compound; system; functional; d_min(H_molecule–H_inhibitor) [Å]; z-position of the precursor Ru relative to the top heavy atom of the undisturbed layer [Å]; Q_Bader(adsorbate) [e]
Ru(0001) (clean surface); "tricarbonyl(trimethylenemethane)ruthenium adsorbed on a full inhibitor layer of ethanethiol (bound by EtSH → C2H5S* + ½ H2; 6.3 per nm²), 1.57 nm² periodic slab model"; r2SCAN+rVV10; 2.27; 3.4; -0.01